Calculated properties

Calculations on the (110) face of Ca2Sn3O8 [C2/m] (O termination above O and Ca, from the bulk band edges) with HSE06 hybrid DFT yield an ionisation energy of 7.66 eV.
With RPA+ on r2SCAN's orbitals, we obtain for S-vacancy-assisted migration of S-site O in bulk 2H-MoS2 (neutral) (remark: At the highest saddle the closed shell isn't the lowest electronic state; If the spin changes on the way, to 2 unpaired electrons, the barrier in r2SCAN could be as low as 2.74 eV; If the spin changes on the way, to 2 unpaired electrons, the barrier in HSE06 could be as low as 2.54 eV; r2SCAN's gap at that k-point is only 0.29 eV in one structure, and the RPA is unsure at small gaps; this method missed its lab check) an energy barrier for diffusion within the (0 0 1) plane of 2.88 eV.